Computed values

Q: What does r2SCAN give for an Y₃BiO₆(0 0 1) slab in P1̄, no. 2 (remark: with the H2O split)?
A: The energy of adsorption of H₂O is -1.07 eV.